DFT results

Crystal	Symmetry	Case	Method	Result
Be₃P₂	I4̄2d	spin-paired calculation	r2SCAN	V/N 13.2 A^3/atom
BaSeS	P2₁3	-	HSE06	computed minimum direct band gap 2.99 eV
SrRuOsO6	P312	-	r2SCAN	V/N 13.9 A^3/atom
LiAlB2	R3m	-	r2SCAN	ρ 2.08 g/cm^3; E_hull (compound itself excluded from the hull) 63 meV per atom; cohesive energy 4.54 eV atom⁻¹; Fermi-level density of states 0.09 per eV per atom